Q: What does DFT (r2SCAN) give for YRh8P2 (C2/m)?
A: The colour parameter L* is 85, the colour parameter a* is -1, the CIELAB b* (+ yellow, − blue) is 4 and the metric chroma C*_ab is 4.

Q: What does DFT (r2SCAN) give for Sr2Rh (Pnma)?
A: The colour parameter L* is 74, the colour parameter a* is 1, the CIELAB b* (+ yellow, − blue) is -3 and the metric chroma C*_ab is 4.

Task: estimate the DFT (r2SCAN) result for ScNbSb (I4/mmm).
Answer: colour parameter L* 78, colour parameter a* 1, CIELAB b* (+ yellow, − blue) 10 and metric chroma C*_ab 10

Q: What does DFT (r2SCAN) give for delta-WC?
A: The colour parameter L* is 72, the colour parameter a* is 0.00, the CIELAB b* (+ yellow, − blue) is -4 and the metric chroma C*_ab is 4.